Computed values

| crystal | case | theory | remark | quadrupole coupling C_Q of ¹⁷O [MHz] |
|---|---|---|---|---|
| amorphous InGaZnO4 | O atom (bonded to 3 In and 1 Ga at 1.91 to 2.40 Å), defect-free, quenched sample 8 | r2SCAN with semicore states | such values missed their lab check; a learned potential made the glass | 3.91 |